Calculated properties

Experimentally, Ga2S3 (Cc) has a band gap of 3.2 eV and a band gap of 3.4 eV. With GW (G₀W₀@r2SCAN), we obtain for digallium trisulfide (Ga2S3) (R-3m) a calculated lowest direct bandgap of 1.57 eV, a QP weight at the VBM of 0.75, a quasiparticle renormalization factor Z at the CBM of 0.78, a calculated band gap with SOC of 1.15 eV and a calculated lowest direct bandgap including spin-orbit interaction of 1.57 eV. Calculations on iron(III) oxyfluoride (FeOF) (P21/c) with hybrid DFT (HSE06) yield a calculated lowest direct bandgap of 3.73 eV. With hybrid DFT (HSE06), we obtain for CaCr(PO4)2 (C2/m) a calculated lowest direct bandgap of 1.79 eV. Calculations on NdYBr3 (C2/m) with hybrid DFT (HSE06) (remark: 4f levels left out) yield a calculated lowest direct bandgap of 1.16 eV. Calculations on C8H4N4S2 (P21/c) with hybrid DFT (HSE06) yield a calculated lowest direct bandgap of 2.69 eV and a calculated band gap with SOC of 2.69 eV. With hybrid DFT (HSE06), we obtain for YB12H12 (C2/c) a calculated lowest direct bandgap of 1.67 eV. With hybrid DFT (HSE06), we obtain for RaTcO3 (P63/mmc) a calculated lowest direct bandgap of 3.16 eV. Calculations on Sb2AsS2 (C2/m) with GW (G₀W₀@r2SCAN) yield a calculated lowest direct bandgap of 0.86 eV, a QP weight at the VBM of 0.77, a quasiparticle renormalization factor Z at the CBM of 0.78, a calculated band gap with SOC of 0.62 eV and a calculated lowest direct bandgap including spin-orbit interaction of 0.81 eV.